At the PET-OMAD-S (machine-learned potential) level, Ga4BSb5 (Imm2) (remark: without LO-TO splitting) shows a highest optical phonon frequency at Γ of 519 cm⁻¹. According to SevenNet-0 (machine-learned potential), GaIn2AlN4 (Cmmm) has a volume of 11.6 Å3/atom.